Simulation summary

Ni4AgSn2Sb (I4/mmm, No. 139)
functional: SOGGA11
calculated energy gap: 0.00 eV

Sn2Zn2TeSSe2 (P3m1, No. 156), at 6 GPa
functional: r2SCAN+rVV10
calculated energy gap: 0.00 eV

BaAgPbGa2 (Imm2)
functional: PBEsol
remark: doubtful: it relaxed to a cell whose proportions differ from the given one's by over 8%
calculated energy gap: 0.00 eV

YTiAu6 (Pmm2, No. 25)
functional: LDA
calculated energy gap: 0.00 eV